Calculated properties

| crystal | system | functional | remark | log10 of the diffusivity's Arrhenius prefactor in cm²/s (charge +2, 100 to 400 °C) |
|---|---|---|---|---|
| a-InGaZnO₄ containing one V_O | 168-atom supercell, sample 8 | HISS + transition-state theory with r²SCAN prefactors | a learned potential made the glass; not checked against measurements; corrected for the glass's own relaxation; a lower path may be missing | -1.1 |